a single tin adatom at the B-type step edge, with its triangular microfacet, on hafnium (0001) was studied in transition-state theory on RPBE with PBEsol's prefactor (remark: the same calculation in r2SCAN+rVV10 missed its lab check on barriers; the program warned about an electronic state; the prefactor is assumed, and may be tenfold off), where its exchange rate per path for step descent at 25 °C equals 1.2e+09 s⁻¹, its exchange rate per path for step descent at 100 °C equals 5.1e+09 s⁻¹, its exchange rate per path for step descent at 250 °C equals 2.8e+10 s⁻¹ and its exchange rate per path for step descent at 400 °C equals 7.1e+10 s⁻¹. Within rev-vdW-DF2, MoI4 on Zn-precovered Mo(110) (14.3 Zn/nm²) (1.12 nm² cell) (remark: this method missed its lab check on clean surfaces) is found to have an adsorption energy ΔE_ads (exothermic negative) of -2.90 eV. Within r²SCAN, V_Al near the Al0.25Ga0.75N/GaN(0001) interface, with the Al0.25Ga0.75N pseudomorphic (6.1 Å into the Al0.25Ga0.75N from interface 2, the N face, (000-1), of GaN against Al0.25Ga0.75N, at a site bonded to 4 N, Fermi level at the VBM of GaN, against fcc Al) (remark: one site in one model; a broken-symmetry spin state; not checked against measurements) is found to have a formation energy (q = +1) of 9.39 eV. Within PBE0-D3(BJ)/SMD//B3LYP-D4 with 12 explicit outer waters, the reduction [GeF3(OH)2]⁻ + 2 H⁺ + 2 e⁻ → [GeF3]⁻ + 2 H2O in aqueous solution (remark: the method's mean absolute error on like measurements is 0.19 V) is found to have a standard reduction potential on the SHE scale of -0.09 V. Within PBEsol on HSE06 geometries, a substitutional Sc impurity at the Hf site (Sc_Hf) in o-hafnium(IV) oxide [#29] (charge +1, spin 1, about C1 symmetry, nucleus: O with 2 Hf at 2.03 to 2.13 Å and 1 Sc at 2.13 Å, 2.65 Å from the atom with the most spin) (remark: a lower, rearranged state exists; the electron may be partly the host's own) is found to have an a_iso(¹⁷O) of -4.69 MHz, an anisotropic part b of the ¹⁷O hyperfine interaction (A∥ = a_iso + 2b) of -7.22 MHz, an electric quadrupole interaction constant eQV_zz/h of O-17 of -0.85 MHz and an atomic spin population (Voronoi partitioning) of 0.131 electrons. Within G0W0@ωB97X-D3(BJ)//ωB97X-D3(BJ), gaseous BH2(OSiMe3) (name: (trimethylsiloxy)borane) is found to have a binding energy of occupied level 7, counted from the highest, with levels of like energy grouped of 14.4 eV, a binding energy of occupied level 8, counted from the highest, with levels of like energy grouped of 14.7 eV, a binding energy of occupied level 9, counted from the highest, with levels of like energy grouped of 14.9 eV, a binding energy of occupied level 10, counted from the highest, with levels of like energy grouped of 15.1 eV, a binding energy of occupied level 11, counted from the highest, with levels of like energy grouped of 15.9 eV and a binding energy of occupied level 12, counted from the highest, with levels of like energy grouped of 18.8 eV. Fe on La's site in hexagonal La2O3 [P-3m1] (net spin 4 μB at charge -1 and 3 μB at charge -2) was studied in HISS (remark: it has rearranged away from the named sites; a lower electronic state was found; such values missed their lab check), where its vertical absorption energy for exciting an electron from the defect at charge -2 to the conduction band equals 2.54 eV. the gas-phase dissociative ionization e⁻ + VCl3(NMe2) → VCl2(NMe2)⁺ + Cl + 2 e⁻ was studied in CCSD(T)//ωB97X-D3(BJ) (remark: not checked against measurements; some of this molecule's thresholds have a large triples correction; spin-contaminated), where its 0 K thermochemical threshold energy equals 11.48 eV. the reaction H2* → 2 H* on Si-terminated tetragonal WSi2(112) precovered with 14.5 Si per nm² (1.24 nm² cell) was studied in harmonic transition-state theory on RPBE//rev-vdW-DF2 (remark: the surface itself rearranges; the layer rearranges into a lower form than its reference; an adsorbed state may be short-lived; the search may have missed a lower arrangement of the layer), where its log10 of the forward rate constant in s⁻¹ at 200 °C equals 3.1, its log10 of the forward rate constant in s⁻¹ at 300 °C equals 4.1 and its log10 of the forward rate constant in s⁻¹ at 400 °C equals 4.8. The reaction Si-H + HBr → Si-Br + H2 of one molecule with one Si-H bond in silicon-rich hydrogenated amorphous silicon nitride (SiN:H) with 13% H (modelled as Si52N56H16) (at one 1.49 Å bond picked as typical, with the attacked Si bonded to 2 H and 2 N, and the leaving H to 1 Si, before the molecule comes) was studied in r²SCAN+rVV10 (remark: the glass is a bond-switching model), where its q_Bader(attacked Si) equals 2.90 e and its atoms-in-molecules (AIM) net charge of the leaving hydrogen equals -0.68 e. Within r²SCAN+rVV10, the etch step *NH + HCl(g) → Cl (on 1 Al) + *NH-H (HCl splitting its H-Cl bond) on AlN(10-10) surface passivated with one fluorine atom on every top-layer aluminum and one hydrogen atom on every top-layer nitrogen (0.93 nm² cell) (remark: charges from the smooth valence density) is found to have a total QTAIM charge of the gas-derived atoms at the transition state of -0.22 e. Sc substituting for one Ti atom in the first layer of the Ti(0001) surface was studied in rev-vdW-DF2 (remark: magnetic, but relaxed without spin), where its signed vertical distance of Sc above the clean slab's top atoms equals 0.59 Å, its off-site displacement of Sc equals 0.59 Å, its shortest d(Sc–Ti) equals 3.01 Å, its Bader effective charge of Sc equals 0.73 e and its maximum atomic displacement d_max in the host equals 0.09 Å. gaseous Se(NH2)(OiPr) (name: amido(isopropoxo)selenium) was studied in binary-encounter-Bethe (BEB) theory on G0W0 levels//ωB97X-D3(BJ) (remark: not checked against measurements), where its total ionization cross section at an incident electron energy of 10 eV equals 0.295 Å², its total ionization cross section at an incident electron energy of 12 eV equals 1.03 Å², its total ionization cross section at an incident electron energy of 15 eV equals 2.82 Å², its total ionization cross section at an incident electron energy of 20 eV equals 6.61 Å², its total ionization cross section at an incident electron energy of 30 eV equals 12.1 Å² and its total ionization cross section at an incident electron energy of 50 eV equals 16.6 Å². One impact of a neutral 25 eV Ar atom on β-Si3N4(0001) functionalized with 6.0 F/nm² and 6.0 NH/nm² (incident along the normal, on a line that passes 0.15 Å from H 0.7 Å above the top and 0.52 Å from N 0.2 Å below the top, slab at 0 K, depths below the host's highest atom, negative above it) was studied in r²SCAN molecular dynamics (remark: one trajectory, not a mean), where its distance from the projectile to the nearest atom at 1.2 fs equals 2.96 Å, its distance from the projectile to the nearest atom at 7.1 fs equals 2.31 Å, its distance from the projectile to the nearest atom at 13 fs equals 1.70 Å, its distance from the projectile to the nearest atom at 19 fs equals 1.39 Å, its distance from the projectile to the nearest atom at 26.7 fs equals 1.64 Å and its distance from the projectile to the nearest atom at 27.6 fs equals 1.57 Å. the P21/c monoclinic phase of Hf0.5Zr0.5O2 with Sn dopants occupying 6.25% of cation sites (clamped to the polar phase's (111) plane at +2% biaxial strain, in its own lowest orientation, one quasi-random Hf15Zr15Sn2O64 cell) was studied in r²SCAN+rVV10 (remark: not checked against measurements), where its energy above the polar Pca2_1 film equals -7.5 meV per formula unit. A surface W atom (bonded to H and 10 W, and to 2 C of the adsorbate; 0.1 Å above the adsorbate-free surface's top heavy atom) beside reacted SiH2(NEt2)2 (split into C8H21N2Si (on W) and H (on W)) on clean W(110) surface (coverage 0.67 per nm²) was studied in PBEsol ΔSCF on r²SCAN+rVV10 geometries (remark: its lab check passed, but had no case like this; other products may be lower), where its BE(W 4f7/2) relative to the Fermi edge with single-line experimental calibration equals 31.44 eV and its W 4f7/2 chemical shift referenced to the substrate's own W 4f7/2 line equals 0.05 eV. Within HISS, near-interfacial oxygen vacancy in the Al2SiO5/GaN(0001) system (2.6 Å into the amorphous Al2SiO5 from interface 1, the Ga face, (0001), of GaN against Al2SiO5, at a site bonded to 2 Si, Fermi level at the VBM of GaN, against O2 molecules) (remark: one site in one model; includes a wider rearrangement of the stack; not converged with the cell's size; a lower structure may be missing; not checked against measurements) is found to have a formation energy (q = +2) of 0.36 eV. An O atom (bonded to 3 Ga; 2.32 Å from the defect) at interstitial H (charge +1; as a hydroxyl; nearest metals Ga at 2.4 Å, Ga at 2.4 Å, Ga at 2.7 Å, In at 3.1 Å and Ga at 3.1 Å) in amorphous In-Ga-Zn oxide (In:Ga:Zn = 1:4:1) was studied in r²SCAN (remark: not checked against measurements; a learned potential made the glass; without the cell's charged background, about 0.2 eV higher per unit of positive charge; with the core hole its sign may differ), where its O 1s binding energy shift without final-state effects, relative to the O average in the defect-free film equals -0.11 eV and its O 1s binding energy shift without final-state effects, relative to the same atom in the absence of the defect equals 0.26 eV. A substitutional Ag impurity at the Si site (Ag_Si) in 4H-carborundum [#186] (4H polytype, charge +1, spin 1, on the hexagonal site of Si, about C1 symmetry, nucleus: Si with 4 C at 1.85 to 1.89 Å, 1.85 Å from the atom with the most spin) was studied in PBEsol on HSE06 geometries (remark: the isotropic part lacks core polarization), where its ²⁹Si a_iso equals 7.24 MHz and its ²⁹Si anisotropic HFCC A_aniso (A∥ = A_iso + 2A_aniso) equals -0.32 MHz. Within HSE, B≡Si3 in place of •C≡Si3 near the {0001} 4H-SiC–SiO2 interface (1.0 Å into the 4H-SiC from interface 2, the C face, (000-1), of 4H-SiC against SiO2) (remark: one site in one model) is found to have a total spin magnetization in charge state 0 of 0.00 Bohr magnetons, a shortest bond length of the B atom, to Si, charge state 0 of 1.918 Å and a partial charge of the boron atom from intrinsic atomic orbitals, charge state 0 of -0.56 e. Within TASK on r²SCAN geometries, Si3Ge (P-4m2) with Al on 0.521% of the Si sites (1.9×10²⁰ cm⁻³) (ordered alloy, periodic array of neutral dopants, site beside 2 Si and 2 Ge, at the undoped r2SCAN lattice, site symmetry mm2, no spin-orbit coupling) (remark: the same calculation in HSE06 missed its lab check; another form is close in energy, and other methods may prefer it) is found to have an optical effective mass along c of the undoped host in the rigid-band approximation at the same hole concentration of 0.283 m_e and a m_opt,⊥c of the pristine host under rigid-band hole doping to the same carrier concentration of 0.288 m_e. Within r²SCAN+rVV10 on r²SCAN geometries, an Ni-atom interstitial in amorphous SiCN:H film material with hydrogen concentration of 21 at.% (mean over cells' lowest sites) (remark: not checked against measurements; the glass is a bond-switching model; the guest binds to a flaw of the glass in some cells) is found to have an ε(2+/0) − E_v of 0.74 eV and an ε(0/1-) − E_v of 1.82 eV. LuAlSi [Cmcm] was studied in r²SCAN with spin–orbit coupling + Boltzmann transport (remark: the same calculation in r2SCAN missed its lab check), where its phonon-limited electron mean free path at 295 K along the a axis, calculated as ρλ divided by the phonon-limited resistivity equals 11.9 nm, its electron mean free path λ along b at 295 K, from the ρλ product and the phonon-limited resistivity equals 11.6 nm, its phonon-limited electron mean free path at 295 K along the c axis, calculated as ρλ divided by the phonon-limited resistivity equals 15.3 nm, its λ_e along a (current-weighted, T = 295 K) equals 13.5 nm, its current-weighted electron MFP along b at 295 K equals 12.2 nm and its current-weighted electron MFP along c at 295 K equals 17.6 nm. Within HSE06 ΔSCF on r²SCAN geometries, an In atom (neighbours O at 2.07, 2.09, 2.14 and 2.27 Å; H at 1.98 Å; nearest metal Zn at 3.17 Å; 1.98 Å from the defect) at an O vacancy with one H 2.6 Å away (charge -1; as H on metal; the missing O was bonded to 2 In and 1 Zn; the metals nearest to the vacant site are In at 1.5 Å, In at 1.9 Å, Zn at 3.3 Å, Zn at 3.4 Å and Zn at 3.5 Å) in amorphous InGaZnO4 of low density (5.53 g/cm³) (remark: not checked against measurements; a learned potential made the glass; the structure isn't a minimum in HSE06; metals trap two of the electrons, and in HSE06 such forms are almost never as stable as charge +1; without the cell's charged background, about 0.2 eV higher per unit of positive charge) is found to have an In 3d core-level shift (CLS) from the mean In binding energy in the pristine film of 0.05 eV.